First-principles data

When an O-site vacancy (V_O) in cubic Y2O3 in Ia-3 (charge -1, spin 1/2, about C1 symmetry, nucleus: Y with 5 O at 2.23 to 2.33 Å, 3.55 Å from the atom with the most spin) is calculated with DD-PBE0 on HSE06 geometries (remark: hardly checked against measurements for such a metal; the orbital term is left out, and may be large; the isotropic part lacks core polarization), the ⁸⁹Y isotropic hyperfine coupling constant is 16.2 MHz and the ⁸⁹Y uniaxial hyperfine constant (A∥ − a_iso)/2 is 1.81 MHz.